## scandium oxide bromide [Pmmn]
HSE06 hybrid DFT results
calculated direct band gap: 4.89 eV